First-principles data

HISS predicts that monoclinic Ca2Ge3O8 in C2/m, monoclinic (remark: doubtful) has a hole effective mass mh* harmonically averaged over directions of 2.711 mₑ.
GGA-PBEsol predicts that Mg6Zn3HgS2Te8 in Cm has a hole effective mass mh* harmonically averaged over directions of 0.290 mₑ and an enthalpy of mixing ΔH_mix from the R3m end members Mg3Zn2STe4 and Mg3Hg2STe4 of -3.827 meV atom⁻¹.
GGA-PBEsol gives Al5InN5As in Cm a hole effective mass mh* harmonically averaged over directions of 0.442 mₑ and an enthalpy of mixing ΔH_mix from the P31m end members In6N5As and Al6N5As of 40.57 meV atom⁻¹.
HISS gives monoclinic PtSn2Nb2S10 in Cm, monoclinic (remark: doubtful) a hole effective mass mh* harmonically averaged over directions of 0.680 mₑ.
TASK gives triclinic ordered ZnAs1.25P0.75 in P1, triclinic (remark: doubtful) a hole effective mass mh* harmonically averaged over directions of 0.593 mₑ.
LDA gives a sheet of orthorhombic Bi2Te3 in Pnma, orthorhombic (1L nanosheet) a hole effective mass mh* harmonically averaged over directions of 0.592 mₑ.
r²SCAN predicts that orthorhombic MgPb2Sn2Se5 in Imm2, orthorhombic (remark: doubtful: the gap is so narrow that the bands may be inverted) has a hole effective mass mh* harmonically averaged over directions of 0.207 mₑ.
r²SCAN predicts that cubic LaCrF6 in Fm-3m, cubic (remark: doubtful) has a hole effective mass mh* harmonically averaged over directions of 8.628 mₑ.
GGA-PBEsol gives MgBeGe2P3Sb in P1 a hole effective mass mh* harmonically averaged over directions of 0.248 mₑ, a GH of 36.58 GPa, a polycrystalline Young's modulus (Hill) of 93.12 GPa, a highest Gamma-point phonon wavenumber of the calculated cell of 535.4 cm-1, an enthalpy of mixing ΔH_mix from the C2 end members Be2Ge2P3Sb and Mg2Ge2P3Sb of 38.48 meV atom⁻¹ and a VRH Poisson's ratio of 0.273.
HSE predicts that hexagonal ordered NaSe0.5S0.5 in P63mc, hexagonal has a hole effective mass mh* harmonically averaged over directions of 0.888 mₑ and an enthalpy of mixing ΔH_mix from the P63/mmc end members NaSe and NaS of 12.63 meV atom⁻¹.
r2SCAN+D3(BJ) predicts that a sheet of Mg2VI6 in C2/m (1 layer) has a hole effective mass mh* harmonically averaged over directions of 3.773 mₑ and a maximum spin magnetic moment on a single atom of 2.797 μB.
r²SCAN predicts that monoclinic K2CeAg2S4 in C2/m, monoclinic (remark: doubtful) has a hole effective mass mh* harmonically averaged over directions of 1.147 mₑ.
GGA-PBEsol gives monoclinic Al3GaSi2O10 in Cm, monoclinic (remark: doubtful: two programs disagree under PBEsol) a hole effective mass mh* harmonically averaged over directions of 2.248 mₑ.
r²SCAN gives triclinic In3GaSe4Te4 in P1, triclinic a hole effective mass mh* harmonically averaged over directions of 0.408 mₑ.
GGA-PBEsol gives orthorhombic CsHg2TlSe4 in I222, orthorhombic (remark: doubtful) a hole effective mass mh* harmonically averaged over directions of 1.091 mₑ.
r²SCAN gives monoclinic ScCuSSe in C2/m, monoclinic a hole effective mass mh* harmonically averaged over directions of 0.371 mₑ.
r2SCAN+D3(BJ) predicts that a sheet of trigonal AgInP2Se6 in P-31c, trigonal (1L nanosheet) has a hole effective mass mh* harmonically averaged over directions of 0.589 mₑ.
SOGGA gives Mg2AgGaSe4 in I-42m a hole effective mass mh* harmonically averaged over directions of 0.403 mₑ, a GH of 15.51 GPa, a polycrystalline Young's modulus (Hill) of 42.48 GPa, an elastic stiffness coefficient c11 of 68.33 GPa, an elastic stiffness coefficient c12 of 50.05 GPa and an elastic stiffness coefficient c13 of 47.59 GPa.
GGA-PBEsol predicts that monoclinic Cr2Ag2SbS6 in C2/m, monoclinic has a hole effective mass mh* harmonically averaged over directions of 0.747 mₑ, a GH of 14.47 GPa, a polycrystalline Young's modulus (Hill) of 39.95 GPa, a maximum spin magnetic moment on a single atom of 2.501 μB, a VRH Poisson's ratio of 0.380 and a longitudinal acoustic velocity (polycrystalline average) of 4.141 km/s.
r²SCAN gives Cd2As2O7 in P-1 a hole effective mass mh* harmonically averaged over directions of 1.720 mₑ.
GGA-PBEsol gives rhombohedral Pb4CdS3Se2 in R3m, rhombohedral a hole effective mass mh* harmonically averaged over directions of 0.197 mₑ.
r²SCAN predicts that orthorhombic Cd2HgS2Te in Imm2, orthorhombic (remark: doubtful) has a hole effective mass mh* harmonically averaged over directions of 0.175 mₑ.
GGA-PBEsol predicts that monoclinic NaSbS2 in C2/m, monoclinic (remark: doubtful) has a hole effective mass mh* harmonically averaged over directions of 0.727 mₑ.
GAM predicts that Ba4SnGeO8 in Pm (remark: doubtful) has a hole effective mass mh* harmonically averaged over directions of 1.576 mₑ.